DFT results

At the r2SCAN level, Ta2Zr2B15 in P-6m2, No. 187 shows a magnetic moment per atom of 0.00 Bohr magnetons per atom.

According to PBE, C14 Laves phase Fe2Ti in P6_3/mmc, No. 194 has a magnetic moment per atom of 0.86 Bohr magnetons per atom.

According to r2SCAN, PmCd4Zn2 in I4/mmm (remark: 4f moments left out) has a magnetic moment per atom of 0.00 Bohr magnetons per atom.

According to r2SCAN, GaNbTi in P6_3/mmc, No. 194 has a magnetic moment per atom of 0.00 Bohr magnetons per atom.

At the r2SCAN level, AlMnCa2O5 in Ima2, No. 46 shows a magnetic moment per atom of 0.44 Bohr magnetons per atom.

According to PBEsol, Li2NaCl3 in P2_1/c, No. 14 has a magnetic moment per atom of 0.00 Bohr magnetons per atom.

At the r2SCAN level, Fe6GeSi in P4/mmm shows a magnetic moment per atom of 1.27 Bohr magnetons per atom.

According to r2SCAN+rVV10, Mn4RbAs3 in P4/mmm, No. 123 has a magnetic moment per atom of 0.00 Bohr magnetons per atom.

At the r2SCAN+U level, Fe2Mn3O2F8 in P2_1/c, No. 14 shows a magnetic moment per atom of 0.00 Bohr magnetons per atom.

According to r2SCANh, LiCo2O4 in P2/m has a magnetic moment per atom of 0.00 Bohr magnetons per atom.

At the r2SCAN level, Al3Mo2 in P-3m1, No. 164 shows a magnetic moment per atom of 0.00 Bohr magnetons per atom.

According to r2SCAN+rVV10, HfClF3 in Fmmm, No. 69 has a magnetic moment per atom of 0.00 Bohr magnetons per atom.

According to r2SCAN, OsScPb2O6 in C2/m, No. 12 has a magnetic moment per atom of 0.00 Bohr magnetons per atom.

At the r2SCAN level, Ti3N4 in C2/m, No. 12 shows a magnetic moment per atom of 0.00 Bohr magnetons per atom.

At the r2SCAN level, BiRhMg in Pnma, No. 62 shows a magnetic moment per atom of 0.00 Bohr magnetons per atom.

At the r2SCAN+U level, VCsF4 in Pmmn, No. 59 (remark: the magnetic order is undecided) shows a magnetic moment per atom of 0.00 Bohr magnetons per atom.

According to r2SCAN+U, MoCrO3 in R3c, No. 161 has a magnetic moment per atom of 0.00 Bohr magnetons per atom.

According to PBE, AgYS2 in I41md has a magnetic moment per atom of 0.00 Bohr magnetons per atom.

At the r2SCAN level, SnGaSrH in P3m1, No. 156 shows a magnetic moment per atom of 0.00 Bohr magnetons per atom.

At the optB86b-vdW level, Bi4BaTe4Se3 in P-3m1, No. 164 shows a magnetic moment per atom of 0.00 Bohr magnetons per atom.

At the r2SCAN+rVV10 level, MnSnF8 in Cmmm shows a magnetic moment per atom of 0.00 Bohr magnetons per atom.

According to r2SCAN+U, CuNiO5S in C2/m, No. 12 has a magnetic moment per atom of 0.00 Bohr magnetons per atom.

At the PBE level, Zr4Ta3C5H4 in P-3m1, No. 164 shows a magnetic moment per atom of 0.00 Bohr magnetons per atom.

At the r2SCAN level, CaZnSiO4·H2O in Cc, No. 9 shows a magnetic moment per atom of 0.00 Bohr magnetons per atom.

At the r2SCAN+rVV10 level, MnI2·2H2O in Pmm2, No. 25 shows a magnetic moment per atom of 0.00 Bohr magnetons per atom.

According to r2SCAN+U, WVBa2O6 in P1, No. 1 (remark: the magnetic order is undecided) has a magnetic moment per atom of 0.00 Bohr magnetons per atom.

At the r2SCAN+rVV10 level, VMnO4 in P-1, No. 2 shows a magnetic moment per atom of 0.00 Bohr magnetons per atom.

According to HSE06, YLaNCl3 in P2_1/m, No. 11 has a magnetic moment per atom of 0.00 Bohr magnetons per atom.

At the r2SCAN level, α-OsP4 in P2_1/c, No. 14 shows a magnetic moment per atom of 0.00 Bohr magnetons per atom.

At the vdW-DF-cx level, YOI in P4/nmm, No. 129 shows a magnetic moment per atom of 0.00 Bohr magnetons per atom.

According to r2SCAN+rVV10, ordered Mg0.75Cd0.25S in Cmmm, No. 65 has a magnetic moment per atom of 0.00 Bohr magnetons per atom.

According to r2SCAN+U, CoCdF6 in R-3, No. 148 (remark: the magnetic order is undecided) has a magnetic moment per atom of 0.00 Bohr magnetons per atom.